DFT results

r²SCAN run on tetragonal CoZn3 in I4/mmm finished: average atomic basin volume of cobalt from Bader analysis = 12.9 Å3, average atomic basin volume of zinc from Bader analysis = 12.6 Å3
r²SCAN run on triclinic NaSb5O8 in P-1 finished: average atomic basin volume of sodium from Bader analysis = 9.2 Å3, average atomic basin volume of antimony from Bader analysis = 22.3 Å3, average atomic basin volume of oxygen from Bader analysis = 15.2 Å3
r²SCAN run on tetragonal sodium orthothiostannate in P-42_1c finished: average atomic basin volume of sodium from Bader analysis = 10.2 Å3, average atomic basin volume of tin from Bader analysis = 18.3 Å3, average atomic basin volume of sulfur from Bader analysis = 38.6 Å3
r²SCAN run on monoclinic Ta6W2Mo in C2/m finished: average atomic basin volume of tantalum from Bader analysis = 16.5 Å3, average atomic basin volume of tungsten from Bader analysis = 19.3 Å3, average atomic basin volume of molybdenum from Bader analysis = 17.0 Å3